Simulation summary

r2SCAN+rVV10 run on CsCl-type indium monotelluride finished: nearest neighbours (In–Te) = 3.32 Å
DFT (r2SCAN) run on AlY2Si2 in Immm, No. 71 finished: nearest neighbours (Si–Si) = 2.39 Å, nearest neighbours (Al–Si) = 2.63 Å, nearest neighbours (Y–Si) = 3.00 Å